Computed values

r2SCAN+rVV10 gives the reaction Sn* + F* + Ga(NMe2)3(g) → Sn(NMe2)* + GaF(NMe2)2(g) at a top Sn atom (originally bonded to 6 F) on SnF4(001) (1.65 nm² cell) (remark: not checked against measurements) a ΔE of ligand uptake of -0.72 eV.
r2SCAN+rVV10 gives the reaction In(hfac)* + Hhfac(g) → In(hfac)2* + H* (on O) at a top In atom (originally bonded to 5 O) on clean bixbyite In2O3(111) (1.78 nm² cell) (remark: not checked against measurements; a state may be metastable) a ΔE of ligand uptake of -1.63 eV.
ωB97M-V//r2SCAN+rVV10 predicts that the reaction Ti* + F* + SiCl4(g) → TiCl* + SiFCl3(g) at a top Ti atom (originally bonded to 4 O and 2 F) on anatase TiO2(101) covered with 10.3 F per nm² (1.16 nm² cell) (remark: not checked against measurements) has a ΔE of ligand uptake of -0.28 eV.
RPBE//r2SCAN+rVV10 predicts that the reaction Sc(CH3)2* + F* + CH4(g) → Sc(CH3)3* + HF(g) at a top Sc atom (originally bonded to 5 F) on fivefold site of ScF3(100) (1.62 nm² cell) (remark: not checked against measurements) has a ΔE of ligand uptake of 2.92 eV.
r2SCAN+rVV10 gives the reaction Hf(SCH3)2* + CH3SH(g) → Hf(SCH3)3* + H* (on O) at a top Hf atom (originally bonded to 6 O) on unmodified (-111) face of monoclinic-phase HfO2 (1.31 nm² cell) (remark: not checked against measurements; a state may be metastable) a ΔE of ligand uptake of 0.21 eV.
rev-vdW-DF2//r2SCAN+rVV10 gives the reaction Al(HCOO)2* + HCOOH(g) → Al(HCOO)3* + H* (on O) at a top Al atom (originally bonded to 3 O) on bare amorphous Al2O3 (1.11 nm² cell) (remark: not checked against measurements; one patch of a glass that a learned potential made) a ΔE of ligand uptake of -1.27 eV.
rev-vdW-DF2//r2SCAN+rVV10 predicts that the reaction Mg* + CF3COOH(g) → Mg(CF3COO)* + H* (on O) at a top Mg atom (originally bonded to 5 O) on bare MgO(100) (1.41 nm² cell) (remark: not checked against measurements) has a ΔE of ligand uptake of -1.66 eV.
RPBE//r2SCAN+rVV10 gives the reaction HfCl2* + F* + SiCl4(g) → HfCl3* + SiFCl3(g) at a top Hf atom (originally bonded to 6 F) on HfF4(100) (1.52 nm² cell) (remark: not checked against measurements; a state may be metastable) a ΔE of ligand uptake of 0.34 eV.
rev-vdW-DF2//r2SCAN+rVV10 predicts that the reaction Al(C2H5)2* + F* + C2H6(g) → Al(C2H5)3* + HF(g) at the added Al atom (originally bonded to 5 F) on α-AlF3(01-12) with one extra AlF3 formula unit (1.92 nm² cell) (remark: not checked against measurements; a state may be metastable) has a ΔE of ligand uptake of 2.85 eV.
ωB97M-V//r2SCAN+rVV10 gives the reaction Ga* + NH3(g) → Ga(NH3)* at a top Ga atom (originally bonded to 3 F and 2 O) on fluorinated β-Ga2O3(010), with 11.6 F per nm² (1.37 nm² cell) (remark: not checked against measurements; the surface is metastable, as it has a lower form) a ΔE of ligand uptake of -2.12 eV.
r2SCAN+rVV10 predicts that the reaction La* + F* + Sn(acac)2(g) → La(acac)* + SnF(acac)(g) at a top La atom (originally bonded to 9 F) on LaF3(0001) (1.33 nm² cell) (remark: not checked against measurements) has a ΔE of ligand uptake of -0.25 eV.
r2SCAN+rVV10 predicts that the reaction Hf* + F* + C2H6(g) → Hf(C2H5)* + HF(g) at a top Hf atom (originally bonded to 6 F) on HfF4 in amorphous form (1.39 nm² cell) (remark: not checked against measurements; one site of one small amorphous model) has a ΔE of ligand uptake of 2.39 eV.
RPBE//r2SCAN+rVV10 gives the reaction Cu(CO)* + CO(g) → Cu(CO)2* at a top Cu atom (originally bonded to 4 Cl) on CuCl2(001) (1.67 nm² cell) (remark: not checked against measurements; a lower magnetic state may exist; an electron also moves, which the equation doesn't show; its electronic state is in doubt) a ΔE of ligand uptake of 0.03 eV.
RPBE//r2SCAN+rVV10 gives the reaction ZnCl2* + NMe3(g) → ZnCl2(NMe3)* at a top Zn atom (originally bonded to 3 O) on bare wurtzite ZnO(10-10) (1.34 nm² cell) (remark: not checked against measurements; a state may be metastable) a ΔE of ligand uptake of -0.47 eV.
r2SCAN+rVV10 gives the reaction Zn(C2H5)* + F* + Zn(C2H5)2(g) → Zn(C2H5)2* + ZnF(C2H5)(g) at a top Zn atom (originally bonded to 5 F) on ZnF2(110) (1.65 nm² cell) (remark: not checked against measurements; a state may be metastable) a ΔE of ligand uptake of 1.84 eV.
ωB97M-V//r2SCAN+rVV10 gives the reaction Ga* + F* + SiCl4(g) → GaCl* + SiFCl3(g) at the added Ga atom (originally bonded to 6 F) on GaF3(01-12) with one added GaF3 unit (2.01 nm² cell) (remark: not checked against measurements) a ΔE of ligand uptake of -0.88 eV.
RPBE//r2SCAN+rVV10 gives the reaction Zr* + pyridine(g) → Zr(py)* (py = pyridine) at the added Zr atom (originally bonded to 6 F) on β-ZrF4(100) slab with one ZrF4 unit added (1.54 nm² cell) (remark: not checked against measurements) a ΔE of ligand uptake of -1.05 eV.
RPBE//r2SCAN+rVV10 gives the reaction Al(acac)* + F* + Sn(acac)2(g) → Al(acac)2* + SnF(acac)(g) at a top Al atom (originally bonded to 4 F and 2 O) on AlOF in amorphous form (in a rebuilt form of the surface, 1.39 nm² cell) (remark: not checked against measurements; a state may be metastable; one site of one small amorphous model) a ΔE of ligand uptake of 1.18 eV.
RPBE//r2SCAN+rVV10 gives the reaction Ga* + F* + HCl(g) → GaCl* + HF(g) at a top Ga atom (originally bonded to 3 N and 3 F) on GaN(0001), with three F for every four top Ga atoms (1.40 nm² cell) (remark: not checked against measurements; the polar slab has an unscreened field) a ΔE of ligand uptake of -0.31 eV.
ωB97M-V//r2SCAN+rVV10 predicts that the reaction Si* + F* + Ga(NMe2)3(g) → Si(NMe2)* + GaF(NMe2)2(g) at a top Si atom (originally bonded to 3 O and 1 F) on α-cristobalite SiO2(101) with an F coverage of 4.9 nm⁻² (1.63 nm² cell) (remark: not checked against measurements) has a ΔE of ligand uptake of -0.10 eV.
ωB97M-V//r2SCAN+rVV10 gives the reaction Si* + F* + HCOOH(g) → Si(HCOO)* + HF(g) at a top Si atom (originally bonded to 3 N and 1 F) on β-Si3N4(0001) surface terminated with 6.0 F and 6.0 NH per nm² (1.50 nm² cell) (remark: not checked against measurements) a ΔE of ligand uptake of 0.58 eV.
r2SCAN+rVV10 gives the reaction In* + F* + Zn(C2H5)2(g) → In(C2H5)* + ZnF(C2H5)(g) at a top In atom (originally bonded to 6 F) on InF3(01-12) (1.17 nm² cell) (remark: not checked against measurements; a state may be metastable) a ΔE of ligand uptake of 0.21 eV.
ωB97M-V//r2SCAN+rVV10 predicts that the reaction Sc* + Hhfac(g) → Sc(hfac)* + H* (on O) at a top Sc atom (originally bonded to 5 O) on clean bixbyite Sc2O3(111) (1.67 nm² cell) (remark: not checked against measurements; a state may be metastable) has a ΔE of ligand uptake of -2.94 eV.
rev-vdW-DF2//r2SCAN+rVV10 gives the reaction Mg* + Cl* + Hacac(g) → Mg(acac)* + HCl(g) at a top Mg atom (originally bonded to 5 Cl) on MgCl2(10-14) (1.56 nm² cell) (remark: not checked against measurements) a ΔE of ligand uptake of -0.09 eV.
r2SCAN+rVV10 gives the reaction Cu* + CO(g) → Cu(CO)* at a top Cu atom (originally bonded to 3 I) on CuI(110) (1.52 nm² cell) (remark: not checked against measurements) a ΔE of ligand uptake of -0.98 eV.